Computed values

compound & space group & system & theory & reflectance at 589 nm [%] & refractive index at 589 nm & extinction coefficient at 589 nm & refractive index at 193 nm & extinction coefficient at 193 nm \\
\hline
AlIn₃P₂Sb₂ & P3m1 & ε_biax = -1% in the (101̄0) plane & DFT-PBEsol & 40.23 & 4.295 & 0.841 & 0.915 & 2.358 \\